DFT results

crystal; symmetry; case; functional; remark; result
Pb₂Hg₆SeSTe₆; R3m; -; DFT-LDA; -; hole mass (harmonic mean over directions) 0.538 m_e
CaSO₄; F4̄3m; +2% uniaxial strain along [111]; r2SCAN meta-GGA; doubtful; hole mass (harmonic mean over directions) 4.046 m_e
defect chalcopyrite ZnGa₂S₄; -; +1% uniaxial strain along [100], other dimensions held; GLLB-SC; -; hole mass (harmonic mean over directions) 0.513 m_e
yttrium gallium nitride YGaN₂; R3̄m; on the lattice of ScGaN2; GGA-PBEsol; -; hole mass (harmonic mean over directions) 0.694 m_e
tin hafnium titanium oxide Sn₂HfTiO₆; Fm3̄m; -; TPSS; -; hole mass (harmonic mean over directions) 0.365 m_e
scandium bismuth aluminum oxide ScBi₂AlO₆; R3; -; GGA-PBEsol; doubtful; hole mass (harmonic mean over directions) 2.417 m_e
SnGeSeTe; R3m; -; GGA-PBEsol; doubtful; hole mass (harmonic mean over directions) 0.189 m_e
Cd4HfSnO8; P2/m; at 7.5 GPa; r2SCAN meta-GGA; doubtful; hole mass (harmonic mean over directions) 2.041 m_e
Al₃AsSb₂; I4̄m2; -; WC; -; hole mass (harmonic mean over directions) 0.183 m_e
copper lead oxide Cu₂PbO₂; C2/c; +1.12% shear strain between [001] and [010]; GGA-PBEsol; doubtful; hole mass (harmonic mean over directions) 1.343 m_e
Al3P2As; P3m1; -; GGA-PBEsol; -; "hole mass (harmonic mean over directions) 0.310 m_e; shear modulus (Hill average) 43.60 GPa; Young's modulus (Hill average) 111.0 GPa; elastic constant C11 148.5 GPa; elastic constant C12 52.95 GPa"
orthorhombic PbCl₂; -; +1.2% biaxial strain in the (010) plane; rSCAN; -; hole mass (harmonic mean over directions) 3.477 m_e